When orthorhombic Ti2AuYO6 (Pmn21) is calculated with r2SCAN meta-GGA, the electron effective mass is 2.11 m0.
When orthorhombic ordered Ge0.875Si0.125 (Amm2) (+6.75% shear strain between [001] and [100]) is calculated with DFT (PBE), the strain energy E_s is 17.89 meV atom⁻¹ and the shearing stress (τ) is 3.696 GPa.
We ran DFT (PBE) on tetragonal Ti2PbSrO6 (P4/mmm) (+2.4% biaxial strain in the (001) plane) and found that its ε_zz (z normal to the (001) plane) is -1.621 %.
We ran DFT (PBEsol) on monoclinic ordered Mg0.375Zn0.625O (Cm) (-2.25% biaxial strain in the (100) plane, other dimensions held) and found that its electron effective mass is 0.24 m0.
When TaAg3 (Pm-3m) is calculated with PW91, the density of states N(E) averaged over approximately E_F ± 0.2 eV is 1.875 states/eV per atom, the average Fermi velocity is 2.135 10⁵ m/s, the elastic modulus C11 is 134.0 GPa, the elastic modulus C12 is 136.2 GPa and the elastic modulus C44 is 53.87 GPa.
We ran DFT (PBEsol) on orthorhombic Al6Mn (+0.75% biaxial strain in the (001) plane) and found that its density of states N(E) averaged over approximately E_F ± 0.4 eV is 0.342 states/eV per atom.
We ran DFT-LDA on trigonal ordered In0.5Ga0.5Te (P-3m1) and found that its calculated VBM–CBM gap is 0.00 eV.
We ran PBE+D4 on tetragonal InBP2 (P-4m2) (+1% biaxial strain in the (001) plane) and found that its strain energy E_s is 1.750 meV atom⁻¹ and its direction-averaged in-plane stress σ_ip (positive for tension) is 1.630 GPa.